{"formula": "cubic tantalum mononitride", "xc": "PBE+D3", "cell length a [Å]": 4.385, "experimental value": "a = 4.336 Å (δ, NaCl type, 298 K)"}
{"formula": "Mn2Ti", "sg": "P63/mmc", "xc": "RPBE", "Ti spin moment [Bohr magnetons]": 0.13, "Mn spin moment [Bohr magnetons]": 0.91}
{"formula": "scheelite-type barium tungsten oxide", "xc": "r²SCAN+D3", "cell length a [Å]": 5.623, "unit-cell parameter c [Å]": 12.616, "experimental value": "a = 5.614, c = 12.715 Å (tetragonal)"}
{"formula": "malayaite (SnCaSiO5)", "xc": "BEEF-vdW", "elastic constant C33 [GPa]": 190, "elastic constant C44 [GPa]": 39.0, "elastic constant C66 [GPa]": 34.9}
{"formula": "CsCl-type RhHf", "xc": "optB86b-vdW", "net magnetization [μB per atom]": 0.00}
{"formula": "vacancy-ordered double perovskite cesium tin(IV) bromide", "sg": "Fm-3m", "xc": "r²SCAN", "calculated smallest direct band-gap energy Eg,dir [eV]": 1.81}
{"formula": "CeNi2Al3", "sg": "P6/mmm", "xc": "B3LYP", "enthalpy of formation [eV per atom]": -0.73}
{"formula": "MnKCs2F6", "sg": "Fm-3m", "xc": "SCAN", "B0 [GPa]": 42}
{"formula": "Pb2RbBr5", "sg": "I4/mcm", "xc": "PBE", "enthalpy of formation [eV per atom]": -1.15}
{"formula": "Ti3GeC2", "sg": "P63/mmc", "xc": "optB86b-vdW", "enthalpy of formation [eV per atom]": -0.94}
{"formula": "K4GeP4S12", "sg": "C2/c", "case": "geometry from r2SCAN plus rVV10 nonlocal correlation", "xc": "G0W0 from HSE06", "calculated smallest direct band-gap energy Eg,dir [eV]": 4.26}
{"formula": "AlCe3", "sg": "P63/mmc", "xc": "r²SCANh", "net magnetization [μB per atom]": 1.10}